First-principles data

r²SCAN predicts that YAgO2 [P63/mmc] (at 300 K) has a 50% quantile of the κ_L-weighted phonon frequency distribution for a 100 nm grain size of 96 cm^-1 and a 90% quantile of the κ_L-weighted phonon frequency distribution for a 100 nm grain size of 226 cm^-1.
r²SCAN gives Gd2GeB2O8 [No. 60] (at 600 K) a 50% quantile of the κ_L-weighted phonon frequency distribution for a 100 nm grain size of 75 cm^-1 and a 90% quantile of the κ_L-weighted phonon frequency distribution for a 100 nm grain size of 493 cm^-1.
r²SCAN gives zinc sulphide (ZnS) [No. 186] (at 300 K) a 50% quantile of the κ_L-weighted phonon frequency distribution for a 100 nm grain size of 74 cm^-1 and a 90% quantile of the κ_L-weighted phonon frequency distribution for a 100 nm grain size of 140 cm^-1.
r²SCAN predicts that spinel zinc rhodium oxide (at 600 K) has a 50% quantile of the κ_L-weighted phonon frequency distribution for a 100 nm grain size of 105 cm^-1 and a 90% quantile of the κ_L-weighted phonon frequency distribution for a 100 nm grain size of 247 cm^-1.
r²SCAN gives Ba2Ho(BO3)2Cl [No. 11] (at 300 K) a 50% quantile of the κ_L-weighted phonon frequency distribution for a 100 nm grain size of 49 cm^-1 and a 90% quantile of the κ_L-weighted phonon frequency distribution for a 100 nm grain size of 238 cm^-1.
r²SCAN predicts that Zn3BeO4 [Pmn21] (at 600 K) has a 50% quantile of the κ_L-weighted phonon frequency distribution for a 100 nm grain size of 84 cm^-1 and a 90% quantile of the κ_L-weighted phonon frequency distribution for a 100 nm grain size of 170 cm^-1.
r2SCAN+rVV10 gives ScP2S6 [No. 146] (at 600 K) a 50% quantile of the κ_L-weighted phonon frequency distribution for a 100 nm grain size of 46 cm^-1 and a 90% quantile of the κ_L-weighted phonon frequency distribution for a 100 nm grain size of 98 cm^-1.
r²SCAN gives Sr2RuNbO6 [I4/m] (at 600 K) a 50% quantile of the κ_L-weighted phonon frequency distribution for a 100 nm grain size of 142 cm^-1 and a 90% quantile of the κ_L-weighted phonon frequency distribution for a 100 nm grain size of 338 cm^-1.
r2SCAN+U predicts that double perovskite Mn2CrSbO6 (at 300 K) has a 50% quantile of the κ_L-weighted phonon frequency distribution for a 100 nm grain size of 82 cm^-1 and a 90% quantile of the κ_L-weighted phonon frequency distribution for a 100 nm grain size of 317 cm^-1.
r²SCAN predicts that CdRh2O4 [Fd-3m] (at 600 K) has a 50% quantile of the κ_L-weighted phonon frequency distribution for a 100 nm grain size of 99 cm^-1 and a 90% quantile of the κ_L-weighted phonon frequency distribution for a 100 nm grain size of 263 cm^-1.
r2SCAN+U predicts that Ba3CoRu2O9 [No. 164] (at 600 K) has a 50% quantile of the κ_L-weighted phonon frequency distribution for a 100 nm grain size of 80 cm^-1 and a 90% quantile of the κ_L-weighted phonon frequency distribution for a 100 nm grain size of 242 cm^-1.
r2SCAN+rVV10 predicts that Ca2MgSb2 [Cmc21] (at 600 K) has a 50% quantile of the κ_L-weighted phonon frequency distribution for a 100 nm grain size of 45 cm^-1 and a 90% quantile of the κ_L-weighted phonon frequency distribution for a 100 nm grain size of 107 cm^-1.